## C₈H₅F (space group P2₁)
r2SCAN+rVV10 results
Pugh's ratio B/G: 2.53
compressional wave velocity: 3.35 km s⁻¹
shear sound velocity: 1.70 km s⁻¹
vm: 1.91 km s⁻¹
Debye temperature (ΘD): 262 K
glass limit of κ_lat: 0.80 W/(m·K)

## C11H12F2O4 (space group C2)
r2SCAN+rVV10 results
Pugh's ratio B/G: 1.97
compressional wave velocity: 3.85 km s⁻¹
shear sound velocity: 2.12 km s⁻¹
vm: 2.36 km s⁻¹
Debye temperature (ΘD): 342 K
glass limit of κ_lat: 1.1 W/(m·K)

## ScHf3Ru4 (space group Pmmm)
r2SCAN results
remark: metallic, and in good metals electrons carry most of the heat
Pugh's ratio B/G: 1.94
compressional wave velocity: 5.21 km s⁻¹
shear sound velocity: 2.88 km s⁻¹
vm: 3.21 km s⁻¹
Debye temperature (ΘD): 374 K
glass limit of κ_lat: 0.93 W/(m·K)

## Mg₆IrGa₂ (space group P6̄2m)
r2SCAN results
remark: metallic, and in good metals electrons carry most of the heat
Pugh's ratio B/G: 1.56
compressional wave velocity: 4.91 km s⁻¹
shear sound velocity: 2.89 km s⁻¹
vm: 3.20 km s⁻¹
Debye temperature (ΘD): 359 K
glass limit of κ_lat: 0.84 W/(m·K)

## Mn₃CrO₆ (space group P1)
r2SCAN+U results
Pugh's ratio B/G: 2.31
compressional wave velocity: 7.67 km s⁻¹
shear sound velocity: 4.02 km s⁻¹
vm: 4.50 km s⁻¹
Debye temperature (ΘD): 618 K
glass limit of κ_lat: 1.9 W/(m·K)

## ScAgAuGa (space group F4̄3m)
r2SCAN results
remark: metallic, and in good metals electrons carry most of the heat
Pugh's ratio B/G: 6.21
compressional wave velocity: 3.72 km s⁻¹
shear sound velocity: 1.35 km s⁻¹
vm: 1.54 km s⁻¹
Debye temperature (ΘD): 176 K
glass limit of κ_lat: 0.53 W/(m·K)

## ZnV₄(PO₄)₆ (space group P1̄)
r2SCAN+U results
Pugh's ratio B/G: 1.70
compressional wave velocity: 7.39 km s⁻¹
shear sound velocity: 4.24 km s⁻¹
vm: 4.71 km s⁻¹
Debye temperature (ΘD): 622 K
glass limit of κ_lat: 1.7 W/(m·K)

## Pt₃AlSi₅ (space group C2/c)
r2SCAN results
remark: metallic, and in good metals electrons carry most of the heat
Pugh's ratio B/G: 3.86
compressional wave velocity: 5.11 km s⁻¹
shear sound velocity: 2.24 km s⁻¹
vm: 2.53 km s⁻¹
Debye temperature (ΘD): 299 K
glass limit of κ_lat: 0.84 W/(m·K)

## TiRhIrSn (space group I-4m2)
r2SCAN results
remark: metallic, and in good metals electrons carry most of the heat
Pugh's ratio B/G: 2.37
compressional wave velocity: 5.29 km s⁻¹
shear sound velocity: 2.75 km s⁻¹
vm: 3.08 km s⁻¹
Debye temperature (ΘD): 367 K
glass limit of κ_lat: 0.96 W/(m·K)

## C₈H₁₁NO₃S₂ (space group P1̄)
r2SCAN+rVV10 results
Pugh's ratio B/G: 1.85
compressional wave velocity: 3.55 km s⁻¹
shear sound velocity: 1.99 km s⁻¹
vm: 2.22 km s⁻¹
Debye temperature (ΘD): 307 K
glass limit of κ_lat: 0.90 W/(m·K)

## Na4P3 (space group Cmcm)
r2SCAN results
remark: metallic, and in good metals electrons carry most of the heat
Pugh's ratio B/G: 1.51
compressional wave velocity: 5.32 km s⁻¹
shear sound velocity: 3.16 km s⁻¹
vm: 3.50 km s⁻¹
Debye temperature (ΘD): 373 K
glass limit of κ_lat: 0.83 W/(m·K)

## SrMg₂GaGe (space group I4mm)
r2SCAN results
remark: metallic, and in good metals electrons carry most of the heat
Pugh's ratio B/G: 1.22
compressional wave velocity: 5.10 km s⁻¹
shear sound velocity: 3.19 km s⁻¹
vm: 3.52 km s⁻¹
Debye temperature (ΘD): 365 K
glass limit of κ_lat: 0.78 W/(m·K)